Ag was studied in DFT (r2SCAN), where its heat of formation equals 0.00 eV atom⁻¹.

C15 YPt<sub>2</sub> was studied in DFT (PBEsol), where its computed E<sub>g</sub> equals 0.00 eV. Measurements on it find a band gap of 0 eV (C15, a metal, no gap).

A (110) slab of marcasite-type OsSb<sub>2</sub> was studied in r2SCAN+rVV10, where its surface energy σ equals 1.65 J/m².

Within DD-r2SCANH, danburite (CaSi<sub>2</sub>B<sub>2</sub>O<sub>8</sub>) is found to have a computed E<sub>g</sub> of 9.90 eV.

B1 Br1 O3 Pb2 in P321, #150 was studied in r2SCAN+rVV10, where its heat of formation equals -1.79 eV atom⁻¹.

Within DFT (r2SCAN), a (103) slab of anti-ThCr2Si2-type La<sub>2</sub>BiO<sub>2</sub> is found to have a surface energy σ of 0.72 J/m².

Within hybrid DFT (HSE06), F7 Pb1 Y1 in P2<sub>1</sub>, #4 is found to have a computed minimum vertical gap between the valence and conduction bands of 5.16 eV.

Cu5 Rb1 S3 in P1, #1 (NM calculation) was studied in DFT (r2SCAN), where its heat of formation equals -0.40 eV atom⁻¹.

Within r2SCAN+rVV10, C1 Nb2 S2 in P3m1, #156 is found to have a net magnetic moment μ of 0.00 μ_B/atom.

A (110) slab of Co1 Si3 Th2 in Imm2, #44 (NM calculation) was studied in r2SCAN+rVV10, where its surface energy σ equals 1.71 J/m².

CuI in P4/nmm was studied in r2SCAN+D4, where its computed offset of the lowest direct gap above the band gap E<sub>g</sub> in a free-standing single layer equals 0.00 eV, its monolayer ionization potential equals 4.90 eV, its vacuum level difference across the freestanding monolayer equals 0.00 eV, its computed band gap increase from bulk to freestanding monolayer equals 0.56 eV and its net magnetic moment per unit area of a freestanding monolayer equals 0 μB per nm².

Within r2SCAN+rVV10, ZnIn2S4 in P21/m is found to have a heat of formation of -0.83 eV atom⁻¹.